DFT results

| Compound | Space group | Functional | E_f [eV atom⁻¹] |
|---|---|---|---|
| Ba7SrCa8La8Bi8O48 | F222 | r²SCANh | -2.60 |
| Ag24RuP23S24 | Cm | r2SCAN | -0.14 |
| Ag2GeSeS2 | Cmc21 | HSE06+D3 | -0.26 |
| neodymium osmium telluride Nd6OsTe2 | P-62m | r2SCAN | -0.80 |